formula	space group	functional	E_form [eV atom⁻¹]
VWB4 (vanadium tungsten boride)	Immm	PET-OMat-S (machine-learned potential)	-0.42